Calculated properties

CsRb2InBr3Cl (Pm) / HSE06 / calculated band gap E_g 4.1 eV
Cd2SiS4 (I-42m), uniaxial strain ∥ [100]: +2% / LDA / calculated band gap E_g 2.1 eV